First-principles data

Bi impurity in cobalt disilicide (space group #225) (chemical-potential range limited by precipitation of the pure elements or by vacancies forming spontaneously, without other compounds as competing phases) was studied in optB86b-vdW on r²SCAN geometries (remark: the same calculation in r2SCAN missed its lab check; this route is in doubt), where its equilibrium activation energy for diffusion by the Si vacancy mechanism, relative to its most stable site (Co-rich limit) equals 1.93 eV and its activation energy for Si-vacancy-mediated diffusion at equilibrium under Si-rich conditions, referenced to the most stable site equals 2.60 eV.